formula & space group & system & theory & result \\
\hline
cubic PdNi3 & No. 225 & at 8 GPa & MACE-MPA-0 (machine-learned potential) & lowest zone-centre optic mode frequency (negative when imaginary) 177.6 cm⁻¹ \\
rhombohedral AlInO3 & No. 155 & +2.25% uniaxial strain along [0001], other dimensions held & PBEsol & lowest zone-centre optic mode frequency (negative when imaginary) 148.1 cm⁻¹; average high-frequency dielectric constant 4.169; directionally averaged long-wavelength refractive index 2.042; optical birefringence (extraordinary minus ordinary) -0.067 \\
trigonal ordered Mg0.25Zn0.75O & No. 156 & +1.2% biaxial strain in the (11-20) plane & PBEsol & lowest zone-centre optic mode frequency (negative when imaginary) 69.46 cm⁻¹ \\
cubic ordered AlAs0.25Sb0.75 & No. 215 & - & PBE & lowest zone-centre optic mode frequency (negative when imaginary) 71.27 cm⁻¹ \\